Simulation summary

[TM] ordered CdS0.5Se0.5 (space group R3m), neutral selenium antisite on the sulfur site (site 1 of 4), 48-site supercell: calculated widest band gap in the vicinity of the Fermi level = 0.778 eV, calculated energy separation between the highest filled and lowest empty states = 0.778 eV